Simulation summary

r2SCAN+rVV10 gives an unsupported 9-cation-layer slab model of the rutile (P42/mnm) TiO2 (001) surface (bare) (remark: not checked against measurements) a γ_surf (mean of both faces) of 1.83 J m⁻² and an absolute difference in E_vac between the top and bottom surfaces of 0.00 eV.